An O atom (bonded to 2 Ga and 1 Zn; 2.50 Å from the defect) at an O vacancy with one H 3.1 Å away (charge -1; as H on metal; the missing O was bonded to 1 In, 2 Ga and 1 Zn; the metals nearest to the vacant site are Zn at 1.6 Å, In at 2.0 Å, Ga at 2.3 Å, In at 3.2 Å and Ga at 3.4 Å) in amorphous InGaZnO$_4$ with a low mass density of 5.24 g cm⁻³ was studied in HSE06 on r²SCAN geometries (remark: such values missed their lab check; a learned potential made the glass; it may ionize in a larger cell; metals trap two of the electrons, and in HSE06 such forms are almost never as stable as charge +1), where its ¹⁷O NMR quadrupolar coupling parameter C_Q equals 6.15 MHz.
The reaction B-N-H* + AlCl3 → B-N-AlCl2* + HCl (next cycle's ligand exchange; following N-H* + BCl3 → N-BCl2* + HCl and then N-BCl2* + NH3 → N-BCl(NH2)* + HCl and then N-BCl(NH2)* + NH3 → N-B(NH2)2* + HCl; the grafted B is bonded to one NH of the surface) on β-phase Si$_3$N$_4$(0001) at coverages of 6.0 NH$_2$ nm⁻² and 6.0 NH nm⁻² (1.50 nm² supercell) was studied in HSE06-D3(BJ)//r²SCAN+rVV10, where its calculated thin-slab band gap including surface states before the reaction equals 4.17 eV, its energy of the slab's highest occupied state with respect to vacuum prior to reaction equals -4.92 eV, its vacuum-aligned lowest empty level of the slab before the surface reaction equals -0.75 eV, its calculated E$_{gap}$ (thin slab, incl. surface states, TS) equals 4.78 eV, its calculated post-reaction bandgap of the thin slab with surface states included and any volatile product desorbed equals 4.87 eV and its energy of the slab's highest occupied state with respect to vacuum after reaction and desorption of any gaseous byproduct equals -6.24 eV.
(Ga, Y) co-doped layered hexagonal AlN with 4.17% Ga and 4.17% Y on the cation sites, layers held flat (σ = 0, single SQS configuration, Al$_{44}$Ga$_2$Y$_2$N$_{48}$) was studied in r²SCAN+rVV10, where its mean net Bader charge of Al equals 2.52 e, its mean net Bader charge of Ga equals 1.71 e, its mean net Bader charge of Y equals 1.96 e and its mean net Bader charge of N equals -2.47 e.
Within r2SCAN, O interstitial near the amorphous Al$_2$O$_3$/amorphous SiO$_2$ interface (4.7 Å from interface 1 in a-Al$_2$O$_3$, coordinated by 2 Al and 1 O in the +1 charge state and by 3 Al in the -2 charge state) (remark: one site in one model; a metastable level in HSE06; includes a wider rearrangement of the stack; not converged with the cell's size; the same calculation in HSE06 missed its lab check) is found to have a thermodynamic transition level ε(0/-1) relative to the valence band maximum of amorphous Al$_2$O$_3$ of 1.23 eV.
A Ga atom (bonded to 4 O at 1.83 to 1.89 Å) in glassy Ga$_2$O$_3$ (quenched, defect-free, sample ID 5) was studied in r2SCAN (remark: such values missed their lab check; a learned potential made the glass; the sign means little, as η is near 1), where its ⁷¹Ga quadrupolar coupling constant C_Q equals 14.9 MHz and its asymmetry η$_Q$ of the quadrupole coupling tensor equals 0.90.
Within r²SCAN on HSE06 geometries, the (Al$_\text{Hf}$–Si$_\text{Hf}$) defect complex in hafnium oxide (space group Pca2$_1$) (charge 0, spin 1/2, about C1 symmetry, nucleus: O with 1 Al at 1.89 Å and 2 Hf at 2.07 to 2.20 Å, 2.38 Å from the atom with the most spin) (remark: a lower, rearranged state exists; the electron may be partly the host's own; in a test radical the isotropic part was over 25% off the all-electron value) is found to have a ¹⁷O A$_{iso}$ of -40.1 MHz and a ¹⁷O anisotropic HFCC A$_{aniso}$ (A∥ = A$_{iso}$ + 2A_aniso) of -31.7 MHz.
Within PBEsol on r²SCAN geometries, Y impurity in titanium trialuminide (space group I4/mmm) (element-rich limits at μ$_i$ = μ$_i$(pure element) or where a vacancy formation energy reaches zero, other compounds neglected) (remark: the same calculation in r2SCAN missed its lab check) is found to have a Ti-rich equilibrium activation enthalpy of diffusion via V_Al, with its most stable site as the zero of energy of 2.97 eV and an activation energy for Al-vacancy-mediated diffusion at equilibrium under Al-rich conditions, referenced to the most stable site of 5.44 eV.
the reaction Ru(cymene)(chd)* → Ru(cyclo[CH2CHCHCHCHCH])(cymene)* + H* on Ru(10-15) precovered with 0.6 cymene per nm² (1.69 nm² cell, chd: 1,3-cyclohexadiene, cymene: p-cymene) was studied in harmonic transition-state theory on rev-vdW-DF2 (remark: this method missed its lab check on clean surfaces' barriers; the barrier may be far too high, as the path may not begin at the reactant's lowest pose; the layer rearranges into a higher form than its reference, and a lower one may exist; the search may have missed a lower arrangement of the layer; may be too fast, as any rise to the separated fragments isn't counted), where its common logarithm of the reaction probability per surface collision from the gas phase at 300 °C, layer blocking not included equals 0.0.
Within HSE06 on r²SCAN geometries, a Ga atom (bonded to 4 O at 1.79 to 1.88 Å) in amorphous oxide with a metal composition of In:Ga:Zn = 1:3:2 (quenched, defect-free, sample ID 6) (remark: such values missed their lab check; a learned potential made the glass) is found to have a ⁷¹Ga quadrupolar coupling constant C_Q of 19.6 MHz.
A Br atom (bonded to Ti; one of 2 alike) of intact adsorbed TiBr4 on clean CoSi$_2$(111) surface with Si–Co–Si trilayer termination (surface concentration Γ = 0.91 nm⁻²) was studied in r²SCAN ΔSCF on r²SCAN+rVV10 geometries (remark: its lab check passed, but had no case like this; partly dissociated, with a bond stretched by over 18%; at best metastable, as a reacted form is lower), where its Br 3d5/2 core-level binding energy relative to E$_F$ (calibrated against one experimental peak) equals 68.55 eV.
the dissociation of adsorbed BF$_2$ into adsorbed BF and F on Ir(100) was studied in RPBE//rev-vdW-DF2 (remark: not checked against measurements), where its reaction energy at infinite separation of the adsorbed species equals 0.33 eV.
The (Ga$_\text{Si}$–Mn$_\text{i}$) defect complex in silicon (charge 0, spin 2, about Cs symmetry, nucleus: Si with 4 Si at 2.36 to 2.42 Å and 1 Mn at 2.74 Å, 2.74 Å from the atom with the most spin) was studied in DD-PBE0 on HSE06 geometries, where its atomic spin population (Voronoi partitioning) equals 0.028 electrons.
Within CCSD(T)//ωB97X-D3(BJ), the gas-phase dissociative electron attachment e⁻ + Co(allyl)(CO)2 → Co(allyl)(CO)⁻ + CO (remark: not checked against measurements; some of this molecule's thresholds have a large triples correction; spin-contaminated) is found to have a 0 K thermochemical limit for the reaction of 0.89 eV.
Within RPBE//r²SCAN+rVV10, the ligand transfer F* + SiHCl(CH3)2 → Cl* + SiHF(CH3)2, which hands Cl to a top Sn atom (originally bonded to 5 O and 1 F) on surface-fluorinated rutile-type SnO$_2$(110) with an areal F density of 9.3 nm⁻² (1.29 nm² surface cell) (remark: not checked against measurements; sensitive to the slab's thickness) is found to have an initial-state adsorption energy E$_{ads}$ (negative values indicate binding) of 0.14 eV, an overall reaction energy, separated reactants to separated products of -0.41 eV, a reaction energy from the separated reactants to the adsorbed products, before desorption of -0.19 eV and an energy change on desorption of the gaseous product of -0.22 eV.
An In atom (bonded to 5 O at 2.04 to 2.42 Å) in amorphous In-Ga oxide (In:Ga = 1:1) (defect-free, quenched sample 5) was studied in HSE06 on r²SCAN geometries (remark: such values missed their lab check, which had only other elements; a learned potential made the glass), where its indium-115 quadrupolar coupling C_Q equals -378 MHz.
Within r²SCAN+rVV10, the reaction Mg-O + HCl → Mg-Cl + H-O of one molecule with one Mg-O bond in MgSiO$_3$ with an amorphous structure (attack at Mg in 5-fold O coordination, breaking a typical 2.1 Å bond to O, which has 1 Si and 3 Mg nearest neighbors and bond angles of 89°, 94° and 141° with that bond) (remark: a learned potential made the glass; other bonds change too; the molecule falls apart with no barrier; includes a settling of the glass itself) is found to have a zero-point vibrational energy correction to the reaction energy (isolated molecule and bare glass as reactants) of 0.18 eV.